At the GGA-PBEsol level, GaCuY2 (Fm-3m, no. 225) (remark: without LO-TO splitting) shows a highest zone-center phonon frequency of 164 cm⁻¹. According to PET-OMat-S (machine-learned potential), CrBa2SbO6 (C2/m, no. 12) (lattice parameters set to Sr2CrSbO6 values) (remark: without LO-TO splitting) has a highest zone-center phonon frequency of 784 cm⁻¹. According to r²SCAN, In2Ga3As4Sb (R3m, no. 160) (remark: without LO-TO splitting) has a highest zone-center phonon frequency of 258 cm⁻¹. According to r²SCAN, Pd2ScZn2 (C2/m, no. 12) (remark: without LO-TO splitting) has a highest zone-center phonon frequency of 227 cm⁻¹. According to HSE, rock-salt HfC (Fm-3m) (+1% uniaxial strain along [110]) (remark: without LO-TO splitting) has a highest zone-center phonon frequency of 428 cm⁻¹. According to PET-MAD-S 1.6 (machine-learned potential), MoTi2C2Si (P-6m2, no. 187) (remark: without LO-TO splitting) has a highest zone-center phonon frequency of 642 cm⁻¹. At the rVV10 level, NiSe2 (P-3m1) (remark: without LO-TO splitting) shows a highest zone-center phonon frequency of 246 cm⁻¹. At the r²SCAN level, Cd3SrO4 (Pm-3m, no. 221) (remark: without LO-TO splitting) shows a highest zone-center phonon frequency of 449 cm⁻¹.